| crystal | symmetry | theory | result |
|---|---|---|---|
| TlFeO2 | I-42d | r2SCAN | net magnetic moment μ 0.0 μB per atom |
| CH3Cl | Cmc21 | r2SCAN+rVV10 | net magnetic moment μ 0.0 μB per atom |
| GeSeS | Cc | HSE06 | heat of formation -0.3 eV atom⁻¹ |
| rhombohedral bismuth triiodide | - | r2SCAN+rVV10 | lowest zone-centre optical mode frequency 36 1/cm; highest phonon frequency at Γ with the non-analytical term correction 151 1/cm; average frequency ω_avg of the polar lattice vibrations 81 1/cm |
| KNi3TlS2 | R-3m | r2SCAN | mass density 5.39 g cm⁻³; signed distance to the hull of all other phases (positive above) 62 meV atom⁻¹; cohesive energy Ec 3.76 eV atom⁻¹; density of states at the Fermi energy 0.32 per eV per atom |
| BaAgBi3 | I4mm | r2SCAN | net magnetic moment μ 0.0 μB per atom |
| AlRhO3 | P63/mmc | r2SCAN | heat of formation -2.1 eV atom⁻¹ |
| Pt2CuIn | P4/mmm | PBEsol | ρph(300 K) along the most conductive axis 5.43 μΩ·cm; electrical resistivity anisotropy ratio (max/min) 1.66; resistivity due to phonon scattering at 77 K, calculated with Ziman's formula 1.46 μΩ·cm; phonon-limited TCR at room temperature 0.35 % per K; Drude relaxation time at room temperature 26.3 fs; plasma frequency (PBEsol) 5.02 eV |